{"formula": "α-aluminum(III) oxide", "sg": "R-3c, no. 167", "case": "Nb replacing Al, charge -1, spin 3/2, about C3 symmetry, nucleus: Nb with 6 O at 2.11 to 2.16 Å, part of the defect and with the most spin", "xc": "DFT-HSE06", "remark": "transition-metal guests' couplings missed their lab check; much of the isotropic part may be the PAW potential's error; the PAW potential put a test molecule's isotropic part far off; the orbital term is left out, and may be large", "⁹³Nb isotropic hyperfine coupling constant [MHz]": -254}